First-principles data

Within DFT-r2SCAN, Fe6PtO8 [C2/m] is found to have a magnetization M of 0.00 Bohr magnetons per atom.
HgCrSbO4 [Pnma, No. 62] was studied in PBE+U, where its magnetization M equals 0.00 Bohr magnetons per atom.
Within DFT-PBEsol, YMnSi [P4/nmm, No. 129] is found to have a magnetization M of 0.62 Bohr magnetons per atom.
Within DFT-PBEsol, VNbMo2O10 [P4mm, No. 99] (applied [001]–[100] shear of +2.4%) is found to have a magnetization M of 0.02 Bohr magnetons per atom.